Q: What does r2SCAN give for a (100) slab of La2Rh2CuGe3 [Amm2] (outermost layer LaRhGe2, subsurface LaRhCuGe)?
A: The E_vac − EF is 3.87 eV.

Task: estimate the r2SCAN result for a (100) slab of CsCl-type LaAg [Pm-3m] (outermost layer half a layer of Ag, subsurface La).
Answer: E_vac − EF 3.63 eV

Task: estimate the r2SCAN result for the (010) surface of Eu8In3 [P-1] (ending in In over 2 Eu).
Answer: E_vac − EF 2.92 eV

Task: estimate the r2SCAN result for the (111) surface of MnCu7 [Fm-3m] (ending in 4 Cu over MnCu3).
Answer: E_vac − EF 4.78 eV

Task: estimate the r2SCAN result for a (01-18) slab of Sc4Pd2AuZn [R-3m] (outermost layer Pd, subsurface Sc4AuZn).
Answer: E_vac − EF 3.65 eV

Task: estimate the r2SCAN result for a (110) slab of CeSn3 [Pm-3m] (outermost layer CeSn, subsurface 2 Sn).
Answer: E_vac − EF 3.29 eV

Task: estimate the r2SCAN result for a (100) slab of NdCrOSe2 [C2/m] (outermost layer half a layer of Se, subsurface O).
Answer: E_vac − EF 4.17 eV

Q: What does r2SCAN give for the (211) surface of Gd4Ru6O19 [I23] (ending in O over O (out of RuO), GdO3 and RuO)?
A: The E_vac − EF is 5.17 eV.